Calculations on a (110)-oriented Sc2NbZn surface (P4/mmm) (4.3 Å film) with r2SCAN+SOC yield an electronic DOS in a window of about ±0.2 eV centered on the Fermi energy of 0.864 states/eV per atom.